Simulation summary

ScPdAuZn (space group F-43m) was studied in r²SCAN, where its ε_1 at 633 nm equals -8.1 and its imaginary part of the relative permittivity at 633 nm equals 3.4.
CaAgZnAl (space group F-43m) was studied in r²SCAN, where its ε_1 at 633 nm equals -25 and its imaginary part of the relative permittivity at 633 nm equals 19.
Within r²SCAN, YPd4Sn12 (space group Im-3) is found to have an ε_1 at 633 nm of -9.1 and an imaginary part of the relative permittivity at 633 nm of 31.
ZrMn2BC (space group Cmcm) was studied in r²SCAN, where its ε_1 at 633 nm equals 3.0 and its imaginary part of the relative permittivity at 633 nm equals 25.